tetragonal Mg2YCo2 in I4/mmm, tetragonal
functional: AM05
volume per atom: 17.6 Å3/atom

CuAu-ordered Ga0.5Al0.5N, [100]–[001] shear strain: +2.25%
functional: mTASK
theoretical minimum direct energy gap: 4.033 eV